## In4SiO8 (space group C2/m), at 4.5 GPa
PBEsol results
V/N: 12.2 A^3/atom